Computed values

Crystal & Symmetry & Method & Result \\
\hline
WMoGeSi3 & Amm2 & BLYP & density of states within about 0.2 eV of the Fermi level 0.134 states/eV per atom \\
LaLuScAlO6 & R3 & MACE-MPA-0 (machine-learned potential) & lowest optical phonon at the zone centre (negative if imaginary) 93.89 cm⁻¹ \\